amorphous TiO2 with 4.1 OH/nm², (cyclopentadienyl)tris(dimethylamido)hafnium adsorbed, 1.46 nm² periodic slab model by rev-vdW-DF2//r2SCAN+rVV10 (remark: not checked against measurements; one patch of a glass that a learned potential made; the adsorbed molecule has a nearly broken bond) => molecular adsorption energy (negative if bound) -1.44 eV
unsupported w-GaN(10-10) film (P6_3mc, 8 cation layers), without adsorbed species by r2SCAN+rVV10 (remark: not checked against measurements) => mean bond length in cation layer 1 (counted from the surface, mean of both faces) 1.902 Å, mean bond length in cation layer 2 (counted from the surface, mean of both faces) 1.949 Å, mean bond length in cation layer 3 (counted from the surface, mean of both faces) 1.948 Å, mean bond length in cation layer 4 (counted from the surface, mean of both faces) 1.948 Å
monoclinic ZrO2, space group P21/c, doped with barium (6.25% of cation sites) and containing 3.12% compensating oxygen vacancies, fully relaxed Zr30Ba2O62 supercell, one special quasi-random structure by HSE06 hybrid DFT (remark: not checked against measurements) => mean optical permittivity 4.47
Al substituting for one Si atom at a depth of 4.4 Å in Si-terminated tetragonal WSi2(112) by BEEF-vdW on rescaled rev-vdW-DF2 geometries (remark: the same calculation in rev-vdW-DF2 missed its lab check on pure metals) => substitution energy (Al taken from solid Al, Si returned to solid Si) 0.18 eV